Relaxed structures from a DFT study of an adatom of Re on free-standing monolayer 2H-MoS2

They can include metastable forms and reference structures, such as a clean host or a free molecule. Learned potentials proposed many of the starting structures, and made any amorphous part.

A slab (Mo36ReS72, net moment 1 μB), relaxed in HSE06:
109
Lattice="18.902 0 0 -9.451 16.3696 0 0 0 19" pbc="T T F"
S -3.146 7.277 7.346
S 12.599 7.274 7.346
S -4.722 10.006 7.346
S 3.138 1.811 7.423
S 6.286 1.82 7.381
S 9.445 1.818 7.361
S 12.603 1.818 7.366
S 15.748 1.819 7.387
S -1.57 4.539 7.374
S 1.574 4.526 7.395
S 4.719 4.534 7.381
S 7.868 4.543 7.361
S 11.021 4.544 7.352
S 14.175 4.543 7.357
S 0.006 7.267 7.362
S 3.151 7.271 7.364
S 6.297 7.27 7.361
S 9.446 7.272 7.352
S -1.569 10.007 7.35
S 1.582 10.006 7.358
S 4.729 10.007 7.362
S 7.876 10.005 7.366
S 11.021 10.004 7.358
S -6.305 12.741 7.375
S -3.155 12.741 7.362
S 0.006 12.736 7.358
S 3.166 12.741 7.371
S 6.318 12.746 7.388
S 9.45 12.729 7.387
S -4.744 15.47 7.395
S -1.579 15.463 7.364
S 1.58 15.462 7.362
S 4.746 15.468 7.388
S 0.001 1.784 7.466
S -7.905 15.478 7.466
S 7.915 15.483 7.457
Mo 6.308 -0.001 8.924
Mo 9.452 0 8.909
Mo 12.597 0.002 8.917
Mo 4.726 2.729 8.949
Mo 7.875 2.728 8.915
Mo 11.021 2.73 8.906
Mo 14.167 2.736 8.924
Mo 17.287 2.737 8.946
Mo -3.157 5.468 8.902
Mo -0.001 5.46 8.926
Mo 3.153 5.463 8.924
Mo 6.3 5.455 8.915
Mo 9.448 5.455 8.902
Mo 12.597 5.459 8.897
Mo -4.724 8.186 8.891
Mo -1.574 8.188 8.898
Mo 1.577 8.188 8.908
Mo 4.726 8.186 8.909
Mo 7.875 8.18 8.906
Mo 11.026 8.18 8.897
Mo -6.294 10.901 8.902
Mo -3.147 10.912 8.898
Mo 0.004 10.915 8.902
Mo 3.154 10.915 8.91
Mo 6.301 10.908 8.917
Mo 9.453 10.901 8.924
Mo -4.723 13.638 8.926
Mo -1.571 13.641 8.908
Mo 1.579 13.643 8.91
Mo 4.735 13.647 8.932
Mo 11.014 13.602 8.946
Mo 0.012 0.006 9.016
Mo 3.162 0.012 8.976
Mo 15.744 0.042 8.95
Mo 1.591 2.732 8.976
Mo 7.908 13.614 8.95
S 11.024 4.551 10.449
S -3.154 7.287 10.444
S 9.454 7.272 10.449
S 12.603 7.276 10.441
S -4.717 9.995 10.444
S -1.573 10.005 10.446
S 3.165 1.827 10.524
S 6.317 1.817 10.476
S 9.453 1.819 10.457
S 12.586 1.824 10.462
S 15.722 1.843 10.502
S 7.88 4.55 10.458
S -1.601 4.582 10.468
S 1.584 4.584 10.486
S 4.732 4.562 10.476
S 14.166 4.566 10.454
S -0.004 7.289 10.457
S 3.151 7.289 10.461
S 6.301 7.277 10.457
S 1.575 10.007 10.454
S 4.723 10.001 10.46
S 7.873 9.988 10.462
S 11.037 9.985 10.454
S -6.283 12.691 10.468
S -3.14 12.722 10.457
S 0.003 12.729 10.454
S 3.149 12.731 10.463
S 6.3 12.712 10.476
S 9.457 12.694 10.502
S -4.689 15.45 10.485
S -1.563 15.454 10.461
S 1.571 15.459 10.46
S 4.708 15.469 10.476
S 7.797 15.415 10.636
S -0.045 2.032 10.69
S -7.714 15.315 10.69
Re 0.076 0.044 11.654

A slab (Mo36ReS72, charge -1, net moment 2 μB), relaxed in r2SCAN+rVV10:
109
Lattice="19.0338 0 0 -9.5169 16.4837 0 0 0 19" pbc="T T F"
S 0.048 1.858 7.423
S 3.197 1.827 7.479
S 6.354 1.826 7.515
S 9.527 1.827 7.534
S 15.823 1.898 7.511
S -1.6 4.597 7.483
S 1.596 4.599 7.479
S 4.762 4.579 7.509
S 7.932 4.575 7.522
S 11.105 4.576 7.533
S -3.175 7.322 7.524
S 0 7.339 7.507
S 3.174 7.334 7.515
S 6.344 7.327 7.522
S 9.516 7.324 7.524
S 12.694 7.324 7.526
S -4.754 10.074 7.524
S -1.582 10.077 7.521
S 1.59 10.079 7.527
S 4.762 10.081 7.534
S 7.931 10.074 7.533
S 11.105 10.076 7.526
S -6.348 12.817 7.524
S -3.165 12.819 7.521
S 0.008 12.823 7.528
S 3.179 12.814 7.537
S -7.92 15.544 7.482
S 4.678 15.519 7.454
S 7.972 15.497 7.511
S -4.746 15.558 7.507
S -1.578 15.566 7.527
S 1.585 15.574 7.537
S 12.731 1.86 7.589
S 14.27 4.542 7.585
S 6.393 12.84 7.59
S 9.483 12.832 7.586
Mo 15.91 0.025 8.876
Mo 0.002 0.077 8.97
Mo -1.517 2.706 8.97
Mo 1.604 2.756 9.004
Mo -0.002 5.494 9.042
Mo -6.344 16.48 9.042
Mo 12.692 0.006 9.088
Mo 4.758 2.742 9.059
Mo 7.929 2.744 9.078
Mo 11.095 2.752 9.098
Mo 3.169 5.494 9.059
Mo 6.341 5.491 9.072
Mo 9.513 5.493 9.082
Mo 12.677 5.507 9.095
Mo 15.857 5.496 9.089
Mo -4.754 8.245 9.08
Mo -1.583 8.243 9.072
Mo 1.584 8.241 9.073
Mo 4.756 8.239 9.078
Mo 7.929 8.237 9.082
Mo 11.105 8.241 9.077
Mo -6.337 10.989 9.08
Mo -3.167 10.99 9.078
Mo 0.002 10.99 9.081
Mo 3.171 10.988 9.091
Mo 6.346 10.977 9.099
Mo 9.524 10.969 9.096
Mo -4.754 13.736 9.072
Mo -1.583 13.735 9.081
Mo 1.59 13.737 9.088
Mo 4.767 13.733 9.088
Mo 11.104 13.729 9.089
Mo -3.172 16.479 9.073
Mo 0 16.48 9.091
Mo 14.29 2.759 9.217
Mo 7.951 13.742 9.219
S 3.146 1.827 10.595
S 6.333 1.828 10.626
S 9.503 1.829 10.645
S -1.574 4.514 10.569
S 1.571 4.556 10.596
S 4.747 4.57 10.617
S 7.922 4.576 10.632
S 11.091 4.586 10.65
S -3.161 7.332 10.637
S -0.002 7.308 10.619
S 3.166 7.315 10.626
S 6.339 7.317 10.632
S 9.516 7.324 10.634
S 12.688 7.343 10.639
S -4.75 10.076 10.636
S -1.583 10.071 10.633
S 1.582 10.066 10.638
S 4.751 10.06 10.645
S 11.119 10.061 10.639
S -6.332 12.824 10.637
S -3.171 12.822 10.633
S 0.001 12.819 10.639
S 3.177 12.826 10.646
S -7.979 15.608 10.569
S -4.774 15.572 10.619
S -1.593 15.565 10.638
S 1.595 15.566 10.646
S 4.858 15.623 10.556
S -0.178 1.726 10.703
S 12.641 1.818 10.672
S 14.259 4.656 10.666
S 7.932 10.056 10.65
S 6.31 12.783 10.672
S 9.578 12.765 10.667
Re 16.883 0.583 10.974
S 15.445 2.159 11.566
S 8.008 15.037 11.577

A slab (Mo36ReS72, charge -1, net moment 2 μB), relaxed in r2SCAN+rVV10:
109
Lattice="19.0338 0 0 -9.5169 16.4837 0 0 0 19" pbc="T T F"
S 3.174 1.831 7.396
S 6.339 1.831 7.375
S 9.517 1.831 7.365
S 12.696 1.831 7.374
S 15.861 1.832 7.396
S -1.581 4.571 7.382
S 1.582 4.571 7.382
S 4.756 4.573 7.375
S 7.93 4.577 7.366
S 11.105 4.577 7.365
S 14.279 4.573 7.374
S -3.169 7.326 7.363
S 0.001 7.32 7.369
S 3.171 7.326 7.364
S 6.345 7.326 7.365
S 9.517 7.327 7.366
S 12.69 7.326 7.365
S -4.756 10.075 7.363
S -1.585 10.073 7.362
S 1.586 10.073 7.362
S 4.758 10.075 7.364
S 7.935 10.078 7.374
S 11.1 10.079 7.374
S -6.348 12.828 7.382
S -3.177 12.823 7.369
S 0.001 12.819 7.362
S 3.178 12.823 7.369
S 6.35 12.828 7.382
S 9.518 12.819 7.396
S -4.767 15.567 7.382
S -1.586 15.565 7.364
S 1.588 15.565 7.363
S 4.769 15.567 7.382
S 0.001 1.805 7.454
S -7.953 15.58 7.454
S 7.956 15.582 7.456
Mo 4.763 2.749 8.944
Mo 7.933 2.747 8.922
Mo 11.102 2.746 8.922
Mo 14.272 2.749 8.943
Mo -3.173 5.503 8.925
Mo 0 5.497 8.936
Mo 3.174 5.503 8.925
Mo 6.346 5.495 8.922
Mo 9.517 5.494 8.92
Mo 12.689 5.495 8.922
Mo -4.755 8.243 8.918
Mo -1.585 8.245 8.919
Mo 1.586 8.245 8.92
Mo 4.756 8.243 8.919
Mo 7.93 8.24 8.922
Mo 11.105 8.24 8.922
Mo -6.337 10.983 8.925
Mo -3.168 10.988 8.92
Mo 0.001 10.989 8.918
Mo 3.17 10.988 8.92
Mo 6.338 10.983 8.925
Mo 9.517 10.984 8.944
Mo -4.755 13.734 8.936
Mo -1.583 13.733 8.92
Mo 1.584 13.734 8.92
Mo 4.757 13.735 8.936
Mo -3.163 16.48 8.926
Mo 0.001 16.48 8.919
Mo 3.164 16.48 8.925
Mo 0.003 0 8.994
Mo 3.192 0.025 8.954
Mo 15.843 0.025 8.954
Mo 1.618 2.751 8.954
Mo 17.416 2.751 8.954
Mo 7.944 13.706 8.954
Mo 11.091 13.706 8.954
S 3.187 1.839 10.523
S 6.357 1.829 10.484
S 9.518 1.828 10.475
S 12.678 1.829 10.484
S 15.848 1.839 10.522
S -1.599 4.6 10.491
S 1.6 4.599 10.491
S 4.763 4.59 10.484
S 7.933 4.579 10.476
S 11.102 4.579 10.476
S 14.272 4.59 10.484
S -3.171 7.335 10.477
S 0.001 7.334 10.48
S 3.172 7.335 10.478
S 6.343 7.327 10.475
S 9.518 7.324 10.476
S 12.692 7.327 10.475
S -4.75 10.069 10.477
S -1.583 10.074 10.475
S 1.584 10.075 10.475
S 4.751 10.069 10.478
S 7.923 10.064 10.484
S 11.111 10.064 10.484
S -6.332 12.798 10.491
S -3.164 12.816 10.48
S 0.001 12.817 10.475
S 3.166 12.816 10.48
S 6.334 12.798 10.491
S 9.517 12.804 10.523
S -4.733 15.568 10.491
S -1.578 15.562 10.478
S 1.579 15.562 10.478
S 4.734 15.568 10.491
S 0 1.993 10.711
S -7.79 15.486 10.711
S 7.79 15.486 10.713
Re 0 -0.001 11.638

A slab (Mo36ReS72, charge -1, net moment 4 μB), relaxed in r2SCAN+rVV10:
109
Lattice="19.0338 0 0 -9.5169 16.4837 0 0 0 19" pbc="T T F"
S -0.001 1.829 7.305
S 3.178 1.834 7.28
S 6.343 1.83 7.283
S 9.519 1.829 7.284
S 12.693 1.83 7.288
S 15.856 1.834 7.285
S -1.584 4.581 7.29
S 1.583 4.581 7.287
S 4.757 4.577 7.283
S 7.931 4.578 7.281
S 11.105 4.578 7.284
S 14.278 4.577 7.288
S -3.17 7.328 7.286
S 0 7.324 7.29
S 3.17 7.329 7.284
S 6.343 7.327 7.282
S 9.518 7.327 7.283
S 12.692 7.326 7.285
S -4.754 10.073 7.285
S -1.584 10.073 7.288
S 1.585 10.074 7.287
S 4.755 10.075 7.285
S 7.931 10.076 7.286
S 11.103 10.075 7.286
S -6.341 12.821 7.288
S -3.173 12.821 7.289
S 0.001 12.818 7.287
S 3.175 12.822 7.291
S 6.341 12.822 7.29
S 9.517 12.815 7.283
S -7.933 15.568 7.304
S -4.758 15.564 7.286
S -1.584 15.564 7.284
S 1.586 15.564 7.286
S 4.758 15.564 7.291
S 7.932 15.569 7.307
Mo 0.001 0 8.825
Mo 3.178 0.021 8.839
Mo 15.855 0.02 8.844
Mo 1.608 2.741 8.84
Mo 4.76 2.748 8.842
Mo 7.932 2.746 8.837
Mo 11.103 2.746 8.84
Mo 14.274 2.748 8.847
Mo 17.427 2.742 8.844
Mo -3.173 5.499 8.842
Mo 0 5.495 8.848
Mo 3.174 5.499 8.838
Mo 6.345 5.495 8.836
Mo 9.517 5.494 8.837
Mo 12.69 5.495 8.84
Mo -4.756 8.243 8.841
Mo -1.585 8.244 8.844
Mo 1.586 8.244 8.843
Mo 4.757 8.243 8.839
Mo 7.93 8.241 8.838
Mo 11.104 8.241 8.839
Mo -6.34 10.985 8.84
Mo -3.17 10.988 8.843
Mo 0 10.989 8.844
Mo 3.17 10.988 8.843
Mo 6.341 10.985 8.84
Mo 9.517 10.987 8.845
Mo -4.758 13.736 8.846
Mo -1.584 13.734 8.842
Mo 1.585 13.734 8.844
Mo 4.758 13.736 8.849
Mo 7.946 13.72 8.844
Mo 11.089 13.72 8.842
Mo -3.167 16.482 8.838
Mo 0 16.481 8.84
Mo 3.168 16.481 8.842
S 3.178 1.834 10.412
S 6.348 1.831 10.393
S 9.516 1.831 10.394
S 12.686 1.831 10.398
S 15.858 1.833 10.416
S -1.591 4.581 10.399
S 1.594 4.58 10.396
S 4.76 4.581 10.393
S 7.931 4.578 10.391
S 11.102 4.579 10.394
S 14.274 4.582 10.398
S -3.171 7.328 10.399
S 0.001 7.327 10.4
S 3.173 7.327 10.396
S 6.344 7.325 10.393
S 9.517 7.325 10.393
S 12.69 7.326 10.395
S -4.756 10.073 10.398
S -1.585 10.074 10.401
S 1.586 10.073 10.4
S 4.757 10.071 10.398
S 7.929 10.07 10.396
S 11.105 10.071 10.396
S -6.344 12.814 10.397
S -3.171 12.82 10.399
S 0 12.819 10.4
S 3.171 12.819 10.401
S 6.346 12.812 10.399
S 9.518 12.815 10.414
S -4.753 15.573 10.395
S -1.585 15.566 10.396
S 1.584 15.566 10.399
S 4.753 15.571 10.4
S 0.001 1.869 10.516
S -7.898 15.549 10.514
S 7.9 15.549 10.516
Re 0.001 0 11.72

A slab (Mo36ReS72, charge -1, net moment 2 μB), relaxed in HSE06:
109
Lattice="18.902 0 0 -9.451 16.3696 0 0 0 19" pbc="T T F"
S 0.047 1.844 7.431
S 3.177 1.813 7.479
S 6.311 1.814 7.515
S 9.462 1.816 7.536
S 15.714 1.888 7.516
S 4.729 4.549 7.509
S 7.878 4.545 7.522
S 11.03 4.545 7.535
S -1.59 4.562 7.494
S 1.584 4.572 7.479
S -3.153 7.271 7.53
S -0.002 7.289 7.51
S 3.152 7.287 7.515
S 6.3 7.278 7.522
S 9.451 7.275 7.526
S 12.606 7.274 7.53
S -4.721 10.005 7.528
S -1.571 10.009 7.525
S 1.579 10.011 7.53
S 4.729 10.014 7.536
S 7.876 10.007 7.535
S 11.028 10.008 7.529
S -6.305 12.731 7.53
S -3.143 12.732 7.525
S 0.009 12.736 7.532
S 3.158 12.728 7.541
S -7.87 15.439 7.495
S 4.646 15.413 7.464
S 7.918 15.393 7.516
S -4.714 15.451 7.51
S -1.566 15.459 7.529
S 1.576 15.468 7.541
S 12.647 1.85 7.597
S 14.172 4.507 7.594
S 9.416 12.747 7.593
S 6.35 12.756 7.597
Mo 15.799 0.028 8.877
Mo -0.005 0.083 8.977
Mo -1.505 2.683 8.975
Mo 1.597 2.74 8.994
Mo -0.002 5.458 9.039
Mo -6.299 16.366 9.039
Mo 9.451 -0.002 9.085
Mo 12.602 0.009 9.087
Mo 4.727 2.724 9.05
Mo 7.874 2.726 9.07
Mo 11.018 2.735 9.094
Mo 3.148 5.459 9.05
Mo 6.298 5.455 9.063
Mo 9.448 5.456 9.074
Mo 12.589 5.47 9.091
Mo 15.746 5.459 9.089
Mo -4.721 8.189 9.076
Mo -1.572 8.188 9.068
Mo 1.574 8.186 9.067
Mo 4.723 8.183 9.071
Mo 7.874 8.181 9.074
Mo 11.028 8.185 9.072
Mo -6.294 10.914 9.076
Mo -3.146 10.915 9.074
Mo 0.003 10.915 9.077
Mo 3.149 10.913 9.085
Mo 6.303 10.902 9.094
Mo 9.457 10.894 9.09
Mo -4.721 13.642 9.068
Mo -1.571 13.642 9.076
Mo 1.58 13.643 9.084
Mo 4.734 13.637 9.087
Mo 11.027 13.634 9.089
Mo -3.15 16.367 9.067
Mo 14.191 2.741 9.221
Mo 7.894 13.647 9.219
S 4.824 15.517 10.549
S 3.128 1.818 10.581
S 6.29 1.819 10.61
S 9.436 1.819 10.63
S -1.559 4.485 10.56
S 1.563 4.527 10.581
S 4.715 4.541 10.6
S 7.866 4.546 10.616
S 11.012 4.557 10.637
S -3.139 7.285 10.626
S -0.001 7.26 10.607
S 3.145 7.266 10.61
S 6.296 7.267 10.616
S 9.45 7.274 10.619
S 12.599 7.294 10.626
S -4.718 10.007 10.623
S -1.572 10.003 10.62
S 1.571 9.998 10.625
S 4.719 9.99 10.63
S 7.878 9.986 10.636
S 11.041 9.992 10.626
S -6.286 12.736 10.626
S -3.149 12.734 10.62
S 0.001 12.732 10.626
S 3.154 12.737 10.634
S -7.92 15.504 10.56
S -4.739 15.466 10.607
S -1.582 15.459 10.625
S 1.581 15.46 10.634
S -0.185 1.713 10.706
S 12.547 1.806 10.662
S 14.159 4.629 10.657
S 6.264 12.691 10.662
S 9.513 12.674 10.656
Re 16.75 0.585 10.977
S 7.955 14.92 11.547
S 15.314 2.157 11.569

A slab (Mo36ReS72, charge -1, net moment 2 μB), relaxed in HSE06:
109
Lattice="18.902 0 0 -9.451 16.3696 0 0 0 19" pbc="T T F"
S 3.152 1.82 7.393
S 6.295 1.819 7.373
S 9.451 1.818 7.363
S 12.607 1.819 7.372
S 15.75 1.82 7.392
S -1.571 4.538 7.38
S 1.571 4.538 7.38
S 4.723 4.542 7.373
S 7.875 4.546 7.364
S 11.027 4.546 7.364
S 14.179 4.542 7.372
S -3.148 7.276 7.361
S 0 7.268 7.367
S 3.148 7.276 7.361
S 6.3 7.275 7.363
S 9.451 7.276 7.364
S 12.602 7.275 7.363
S -4.724 10.006 7.361
S -1.574 10.004 7.36
S 1.575 10.004 7.36
S 4.724 10.006 7.361
S 7.879 10.008 7.372
S 11.023 10.008 7.372
S -6.306 12.74 7.379
S -3.156 12.736 7.367
S 0.001 12.731 7.36
S 3.157 12.736 7.367
S 6.306 12.74 7.38
S 9.452 12.729 7.391
S -4.735 15.461 7.38
S -1.576 15.458 7.361
S 1.576 15.458 7.361
S 4.736 15.461 7.38
S 0 1.785 7.453
S -7.905 15.476 7.452
S 7.905 15.476 7.451
Mo 3.168 0.027 8.942
Mo 15.734 0.029 8.942
Mo 1.608 2.729 8.943
Mo 4.73 2.731 8.933
Mo 7.878 2.728 8.912
Mo 11.025 2.728 8.912
Mo 14.172 2.731 8.932
Mo 17.294 2.73 8.942
Mo -3.152 5.466 8.914
Mo 0 5.458 8.925
Mo 3.152 5.465 8.915
Mo 6.302 5.458 8.912
Mo 9.451 5.456 8.91
Mo 12.601 5.458 8.912
Mo -4.723 8.186 8.908
Mo -1.574 8.188 8.909
Mo 1.575 8.188 8.909
Mo 4.723 8.186 8.908
Mo 7.875 8.183 8.912
Mo 11.027 8.183 8.912
Mo -6.294 10.907 8.914
Mo -3.147 10.912 8.909
Mo 0 10.913 8.907
Mo 3.148 10.913 8.909
Mo 6.295 10.907 8.914
Mo 9.451 10.907 8.932
Mo -4.724 13.64 8.925
Mo -1.573 13.639 8.909
Mo 1.574 13.639 8.909
Mo 4.725 13.641 8.925
Mo 7.892 13.611 8.942
Mo 11.011 13.611 8.942
Mo -3.141 16.366 8.915
Mo 0 16.366 8.909
Mo 3.142 16.367 8.915
Mo 0 -0.002 8.999
S 3.164 1.826 10.503
S 6.312 1.816 10.466
S 9.451 1.816 10.457
S 12.59 1.816 10.465
S 15.738 1.827 10.503
S 7.877 4.548 10.458
S 11.025 4.548 10.457
S -1.589 4.566 10.471
S 1.589 4.566 10.471
S 4.729 4.559 10.466
S 14.173 4.559 10.465
S -3.149 7.284 10.459
S 0 7.283 10.461
S 3.15 7.284 10.459
S 6.299 7.277 10.457
S 9.451 7.273 10.457
S 12.604 7.277 10.456
S -4.718 10 10.458
S -1.573 10.005 10.457
S 1.573 10.005 10.457
S 4.718 10 10.459
S 7.868 9.994 10.465
S 11.034 9.995 10.465
S -6.291 12.71 10.471
S -3.143 12.728 10.461
S 0.001 12.729 10.457
S 3.144 12.728 10.461
S 6.292 12.711 10.471
S 9.452 12.715 10.503
S -4.702 15.462 10.471
S -1.568 15.455 10.459
S 1.569 15.455 10.459
S 4.704 15.463 10.471
S 0 1.978 10.685
S -7.738 15.38 10.684
S 7.741 15.382 10.681
Re 0.001 0 11.64

A slab (Mo36ReS72, charge -1), relaxed in HSE06:
109
Lattice="18.902 0 0 -9.451 16.3696 0 0 0 19" pbc="T T F"
S 0.043 1.843 7.425
S 4.634 15.407 7.438
S 3.185 1.807 7.457
S 6.315 1.812 7.504
S 9.464 1.817 7.527
S 15.719 1.898 7.498
S 4.73 4.55 7.496
S 7.88 4.545 7.512
S 11.031 4.547 7.526
S -1.59 4.557 7.491
S 1.583 4.583 7.457
S -3.152 7.27 7.525
S -0.004 7.289 7.505
S 3.152 7.291 7.504
S 6.301 7.28 7.512
S 9.452 7.276 7.518
S 12.608 7.276 7.523
S -4.721 10.006 7.524
S -1.572 10.009 7.521
S 1.578 10.011 7.522
S 4.73 10.016 7.526
S 7.878 10.008 7.526
S 11.03 10.009 7.523
S -6.305 12.733 7.525
S -3.144 12.732 7.521
S 0.008 12.736 7.525
S 3.157 12.726 7.53
S -7.873 15.442 7.491
S -4.715 15.45 7.505
S 7.929 15.391 7.497
S -1.567 15.459 7.522
S 1.574 15.469 7.53
S 12.648 1.853 7.585
S 14.174 4.51 7.586
S 9.417 12.748 7.587
S 6.355 12.755 7.585
Mo 15.787 0.02 8.834
Mo -0.009 0.085 8.975
Mo -1.506 2.677 8.975
Mo 1.607 2.747 8.96
Mo 4.729 2.723 9.035
Mo -0.003 5.456 9.032
Mo 3.148 5.462 9.035
Mo -6.303 16.367 9.032
Mo 9.451 -0.001 9.076
Mo 12.603 0.012 9.072
Mo 7.875 2.727 9.061
Mo 11.02 2.736 9.084
Mo 6.299 5.455 9.051
Mo 9.448 5.457 9.066
Mo 12.589 5.471 9.083
Mo 15.747 5.458 9.084
Mo -4.72 8.19 9.072
Mo -1.572 8.188 9.064
Mo 1.574 8.186 9.059
Mo 4.724 8.185 9.06
Mo 7.875 8.182 9.066
Mo 11.028 8.186 9.065
Mo -6.294 10.915 9.072
Mo -3.145 10.916 9.069
Mo 0.003 10.916 9.07
Mo 3.15 10.913 9.076
Mo 6.304 10.903 9.084
Mo 9.458 10.895 9.084
Mo -4.72 13.643 9.064
Mo -1.571 13.642 9.07
Mo 1.581 13.645 9.074
Mo 4.736 13.637 9.071
Mo 11.025 13.636 9.084
Mo -3.15 16.368 9.059
Mo 14.195 2.74 9.208
Mo 7.896 13.651 9.209
S 4.834 15.522 10.529
S 3.121 1.823 10.564
S 6.289 1.821 10.6
S 9.437 1.82 10.621
S -1.558 4.482 10.555
S 1.565 4.52 10.564
S 4.714 4.54 10.584
S 7.865 4.547 10.606
S 11.012 4.557 10.628
S 14.157 4.627 10.648
S -3.139 7.284 10.621
S 0.001 7.258 10.6
S 3.146 7.264 10.6
S 6.295 7.266 10.606
S 9.449 7.274 10.611
S 12.599 7.294 10.62
S -4.718 10.008 10.619
S -1.57 10.004 10.615
S 1.573 9.998 10.617
S 4.72 9.991 10.621
S 7.877 9.986 10.628
S 11.041 9.992 10.62
S -6.287 12.737 10.621
S -3.147 12.736 10.616
S 0.004 12.734 10.619
S 3.157 12.739 10.622
S 9.511 12.676 10.649
S -7.923 15.507 10.555
S -4.74 15.469 10.6
S -1.581 15.461 10.617
S 1.585 15.462 10.622
S -0.25 1.674 10.733
S 12.552 1.807 10.65
S 6.265 12.695 10.65
Re 16.697 0.543 10.95
S 15.323 2.162 11.567
S 7.957 14.915 11.575

A slab (Mo36ReS72, charge -2, net moment 1 μB), relaxed in r2SCAN+rVV10:
109
Lattice="19.0338 0 0 -9.5169 16.4837 0 0 0 19" pbc="T T F"
S 0.046 1.851 7.542
S 7.934 15.496 7.541
S 3.173 1.827 7.583
S 6.35 1.82 7.575
S 9.532 1.823 7.588
S 12.733 1.843 7.649
S -1.603 4.573 7.594
S 1.582 4.571 7.576
S 4.761 4.572 7.559
S 7.94 4.571 7.57
S 11.12 4.57 7.593
S -3.174 7.313 7.595
S -0.009 7.328 7.568
S 3.166 7.328 7.557
S 6.348 7.323 7.558
S 9.528 7.32 7.571
S 12.703 7.317 7.591
S -4.756 10.074 7.584
S -1.591 10.074 7.577
S 1.58 10.079 7.567
S 4.753 10.077 7.561
S 7.936 10.073 7.564
S 11.113 10.074 7.577
S -6.35 12.828 7.582
S -3.175 12.822 7.582
S -0.002 12.824 7.577
S 3.172 12.828 7.573
S 6.358 12.829 7.599
S 9.508 12.83 7.605
S -7.948 15.576 7.585
S -4.764 15.565 7.579
S -1.583 15.564 7.583
S 1.598 15.574 7.593
S 4.751 15.572 7.578
S 15.86 1.855 7.685
S 14.286 4.54 7.653
Mo 18.865 0.084 9.043
Mo 3.176 0.01 9.132
Mo -1.474 2.665 9.119
Mo 1.603 2.75 9.148
Mo 4.767 2.748 9.125
Mo 7.933 2.741 9.129
Mo 0.002 5.503 9.124
Mo 3.178 5.499 9.114
Mo 6.346 5.492 9.114
Mo 9.519 5.492 9.131
Mo -4.752 8.248 9.146
Mo -1.584 8.246 9.135
Mo 1.582 8.245 9.119
Mo 4.755 8.24 9.109
Mo 7.932 8.238 9.117
Mo 11.109 8.241 9.131
Mo -6.339 10.995 9.137
Mo -3.171 10.991 9.137
Mo -0.002 10.99 9.129
Mo 3.167 10.99 9.122
Mo 6.342 10.973 9.123
Mo 9.52 10.975 9.131
Mo -4.76 13.737 9.137
Mo -1.587 13.734 9.137
Mo 1.585 13.733 9.135
Mo 4.759 13.729 9.132
Mo 11.097 13.731 9.141
Mo -3.174 16.475 9.136
Mo 0 16.474 9.144
Mo 6.497 16.479 9.079
Mo 12.689 0.002 9.162
Mo 11.097 2.746 9.158
Mo 12.687 5.5 9.163
Mo 15.855 5.5 9.172
Mo 7.931 13.721 9.198
Mo 14.265 2.755 9.279
S -8.027 15.625 10.614
S 4.829 15.589 10.645
S 3.2 1.829 10.688
S 6.347 1.829 10.683
S 9.502 1.825 10.697
S 12.627 1.807 10.742
S -1.568 4.542 10.667
S 1.6 4.609 10.676
S 4.761 4.584 10.673
S 7.925 4.579 10.677
S 11.089 4.584 10.707
S 14.263 4.642 10.75
S -3.161 7.344 10.708
S 0.005 7.327 10.683
S 3.174 7.33 10.667
S 6.341 7.324 10.666
S 9.513 7.327 10.679
S 12.686 7.343 10.7
S -4.755 10.083 10.697
S -1.582 10.077 10.689
S 1.586 10.072 10.679
S 4.751 10.061 10.671
S 7.928 10.06 10.68
S 11.108 10.068 10.686
S -6.346 12.83 10.697
S -3.173 12.822 10.693
S 0 12.816 10.689
S 3.173 12.818 10.687
S 6.309 12.774 10.694
S 9.55 12.781 10.7
S -4.769 15.567 10.693
S -1.591 15.561 10.696
S 1.585 15.552 10.704
S 0.171 2.022 11.104
Re 17.305 0.879 11.223
S 7.925 15.17 11.306
S 15.472 2.031 11.459
